compound  space group  case  functional  result
Sn₅C  P3m1  -  vdW-DF2  density of electronic states g(E) within roughly 0.2 eV on either side of the Fermi level 0.332 states/eV per atom
W₂GeC  P6₃/mmc  in the unit cell of Nb₂GeC  r2SCAN+SOC  density of electronic states g(E) within roughly 0.2 eV on either side of the Fermi level 0.527 states/eV per atom
Hf5BN4  I4/m  at 6 GPa  AM05  density of electronic states g(E) within roughly 0.2 eV on either side of the Fermi level 0.245 states/eV per atom
Ru₂PtAl₃  Cmmm  at 3 gigapascals  MS-B86bl  density of electronic states g(E) within roughly 0.2 eV on either side of the Fermi level 0.238 states/eV per atom
V₂MoAu  P4/mmm  -  AM05  density of electronic states g(E) within roughly 0.2 eV on either side of the Fermi level 1.107 states/eV per atom; mean Fermi velocity ⟨v_F⟩ 2.699 10⁵ m/s
VWRhPt  Pmmm  +4.5% shear deformation between [100] and [001]  DFT-r2SCAN  density of electronic states g(E) within roughly 0.2 eV on either side of the Fermi level 0.523 states/eV per atom; mean Fermi velocity ⟨v_F⟩ 5.903 10⁵ m/s; E_strain 16.47 meV per atom; shear component of the stress tensor 8.232 GPa
TeN2  Fd-3m  -  DFT-r2SCAN  density of electronic states g(E) within roughly 0.2 eV on either side of the Fermi level 0.379 states/eV per atom
IrNiSi₂  Pmc2₁  -  r2SCAN-L  density of electronic states g(E) within roughly 0.2 eV on either side of the Fermi level 0.330 states/eV per atom